DFT results

Compound & Symmetry & Case & Method & Density of states within about 0.4 eV of the Fermi energy [states/eV per atom] \\
\hline
Li3 Pb1 & Fm3̄m & point defect Ag_Pb, substitution level 1/8 & DFT (PBEsol) & 0.299 \\